B2PAs [I-42d], +1.6% uniaxial strain along [001], other dimensions held
functional: HSE06 hybrid DFT
electron effective mass: 0.29 m_e

Mo3Al4 [I4/mmm]
functional: SCAN
density of states within about 0.2 eV of the Fermi level: 0.630 states/eV per atom

Ti2CdBr4 [C2/m]
functional: PET-OMat-S (machine-learned potential)
remark: doubtful: it relaxed to a cell whose proportions differ from the given one's by over 8%
volume: 32.0 Å³/atom

Ti3MoAl2 [Cmmm]
functional: EAM (force field)
shear modulus (Hill average): 28.29 GPa
Young's modulus (Hill average): 77.60 GPa
Poisson's ratio (Hill average): 0.371
longitudinal speed of sound in a polycrystal: 5.461 km/s
transverse speed of sound in a polycrystal: 2.469 km/s
elastic Debye temperature: 319.2 K

Na2SeS [P63mc], under biaxial strain of +0.8% in the (10-10) plane
functional: LMBJ
hole mass (harmonic mean over directions): 1.482 m_e

Hf4AuGeC2 [P-6m2], under biaxial strain of -1.5% in the (0001) plane
functional: PET-OMat-S (machine-learned potential)
energy relative to the unstrained cell: 6.152 meV/atom
mean in-plane stress, positive in tension: -4.118 GPa

Mg2AlBiO6 [R3], +1.6% (0001) biaxial strain, out-of-plane dimension fixed
functional: r2SCAN meta-GGA
energy relative to the unstrained cell: 6.574 meV/atom
mean in-plane stress, positive in tension: 6.483 GPa

IrPtNiGa [P4/nmm]
functional: GGA-PBEsol
density of states within about 0.2 eV of the Fermi level: 1.017 states/eV per atom
spin polarisation near the Fermi level: -26.24 %
largest spin moment on one atom: 0.573 μB

CuGe4 [P3121]
functional: GGA-PBEsol
lowest optical phonon at the zone centre (negative if imaginary): 52.33 cm⁻¹

Fe3Co [Cmmm]
functional: PET-OMat-S (machine-learned potential)
formation energy: -0.01 eV/atom

La2Zn5Al3 [P-4m2], 3 GPa
functional: MACE-MPA-0 (machine-learned potential)
volume: 19.6 Å³/atom

BeFe2Si [Fm-3m], lattice parameters set to CoFe2Si values
functional: DFT-LDA
magnetic moment: 0.25 μB/atom

FeCo2NiPd [P-1], P-1 ordered phase, 80% dissimilar pairs
functional: EAM (force field)
volume: 12.0 Å³/atom

V5CuCo4 [P4/mmm]
functional: PET-OMat-S (machine-learned potential)
volume: 11.9 Å³/atom

infinite-layer YNiO2
functional: HSE06 hybrid DFT
remark: doubtful
elastic constant C44: 25.63 GPa
largest spin moment on one atom: 0.964 μB
Poisson's ratio (Hill average): 0.322
longitudinal speed of sound in a polycrystal: 6.268 km/s
transverse speed of sound in a polycrystal: 3.211 km/s
elastic Debye temperature: 473.2 K

NaAg2AlF6 [Fm-3m], 6 GPa
functional: DD-r2SCANH
theoretical smallest direct gap: 7.082 eV